Simulation summary

With GGA-PBE, we obtain for Pb(As) in AsCdPt₅ [P4/mmm] (1/4 substitution) a N(E) within ~0.4 eV of E_F of 0.499 states/eV per atom.
Calculations on a (110)-cut slab of lithium iodide (ca. 11 Å thick, outermost iodine exchanged for hydrogen) with HSE06@PBE yield an IP of 4.7 eV.
With GGA-PBEsol, we obtain for MgAg [R-3m] an a of 3.013 Å, a unit-cell edge length c of 13.80 Å, a ρ_calc of 6.066 g/cm3, an average nearest-neighbor distance of 2.884 Å and a shortest interatomic distance of 2.884 Å. In the lab, MgAg (Pm-3m) shows a density of 6.042 g/cm³ (single crystal, 298 K).
With GGA-PBEsol, we obtain for Al₂As₂Cs₂O₇ [Imm2] an average volume per atom of 19 Å^3/atom.
With GGA-PBEsol, we obtain for neutral Nᵢ in GaTh [Pnma] (32-atom supercell, Ga-rich conditions) a formation energy E_f of -2.3 eV.
Calculations on a nanosheet of Ge₃H (H → Cl in the outermost H layer) with DFT-LDA yield a theoretical band gap E_g of 0.0 eV.
With rSCAN, we obtain for a sheet of SiS2 [P42/nmc] (3 layers) a m_h* (harmonic average over directions) of 0.624 m_0.
With GGA-PBE, we obtain for Ta substituting for Nb in Ti2NbCN2 [P-3m1] (11.1% Ta) a N(E) within ~0.4 eV of E_F of 0.382 states/eV per atom.